Calculated properties

Ta2NbC3 (space group Cmcm, no. 63)
functional: MACE-MPA-0 (machine-learned potential)
heat of formation: -0.61 eV/atom

Fe3S (space group I-4, no. 82)
functional: r2SCAN
remark: doubtful: it includes the strain energy of another functional's geometry
heat of formation: 0.01 eV/atom

Ca4AsP7 (space group Cm)
functional: HSE06
remark: doubtful: it includes the strain energy of another functional's geometry
heat of formation: -0.75 eV/atom

ordered Hf0.5Ti1.5MoC2N (space group C2, no. 5)
functional: r2SCAN+SOC
remark: doubtful: it includes the strain energy of another functional's geometry
heat of formation: -0.99 eV/atom

In2PAs (space group P4/mmm)
functional: mBEEF
remark: doubtful: it includes the strain energy of another functional's geometry
heat of formation: 0.01 eV/atom

MgB2S4 (space group I4/m, no. 87)
functional: r2SCAN
heat of formation: -0.75 eV/atom

LaIrAl2 (space group Cmcm, no. 63)
functional: optB88-vdW
remark: doubtful: it includes the strain energy of another functional's geometry
heat of formation: -0.83 eV/atom

Sr2AgGa (space group P4/mmm, no. 123)
functional: AM05
remark: doubtful: it includes the strain energy of another functional's geometry
heat of formation: -0.31 eV/atom

χ-WCo3
functional: r2SCAN
heat of formation: 0.08 eV/atom

Hf6B3N2 (space group C2/m)
functional: PET-OMat-S (machine-learned potential)
heat of formation: -1.02 eV/atom

Al2B3As3Sb2 (space group Imm2, no. 44)
functional: PBEsol
heat of formation: 0.19 eV/atom

Sc3As2S (space group C2/c)
functional: PET-OMat-S (machine-learned potential)
heat of formation: -1.56 eV/atom